Simulation summary

Within DFT-r2SCAN, a (100) slab of CsHgBrI₂ (P2₁/m, monoclinic) (7.8-Å-thick slab) is found to have a theoretical bandgap of 2.81 eV.
BaAg₄Sb₂ (P4₂/mnm, tetragonal) was studied in vdW-DF2, where its theoretical bandgap equals 0.00 eV.
A (100) slab of WTi₃C₄ (I4/mmm, tetragonal) (8.6-Å-thick slab) was studied in HSE12s, where its theoretical bandgap equals 0.00 eV.
CdZn₄SeTe₄ (R3m, rhombohedral) was studied in DFT-PBEsol, where its theoretical bandgap equals 0.34 eV.
SrCo₂N₂ (I4/mcm, tetragonal) was studied in DFT-HSE06, where its theoretical bandgap equals 0.00 eV.
The (100) surface of Ti2TaNb3 (P-1) (10.4 Å film) was studied in DFT-HSE06, where its theoretical bandgap equals 0.00 eV.
Within DFT-HSE06, a slab cut parallel to the (001) plane of Y₂O₃ (approx. thickness 13 Å, Gd instead of the outermost Y) is found to have a theoretical bandgap of 3.16 eV.
A (110) slab of Ca₃Mg₂Al (P4/mmm, tetragonal) (10.8-Å-thick slab) was studied in DFT (LDA), where its theoretical bandgap equals 0.00 eV.
The (110) surface of Tl2RuCl2Br4 (C2/m) (17.0 Å film) was studied in DFT-r2SCAN (remark: doubtful: the gap is so narrow that the bands may be crossed or inverted), where its theoretical bandgap equals 0.13 eV.
Within DFT-HSE06, LiC₂HO₂ (P-1, triclinic) is found to have a theoretical bandgap of 4.59 eV.
Within r2SCAN+SOC, TaNb₄ (I4/m, tetragonal) is found to have a theoretical bandgap of 0.00 eV.
Within N12-SX, MgZnSSe (P6₃mc, hexagonal) is found to have a theoretical bandgap of 3.19 eV.
A (100) slab of Sr₂CuO₂ClI (I4mm, tetragonal) (9.9-Å-thick slab) was studied in HISS, where its theoretical bandgap equals 0.00 eV.
TiNb (Pm-3m, cubic) was studied in DFT-PBEsol, where its theoretical bandgap equals 0.00 eV.
Within HSE06+D3(BJ), Te₂Se (R3m, rhombohedral) is found to have a theoretical bandgap of 0.76 eV.
Sr₂Ag₄Te₃S (Amm2, orthorhombic) was studied in DD-r2SCANH, where its theoretical bandgap equals 1.46 eV.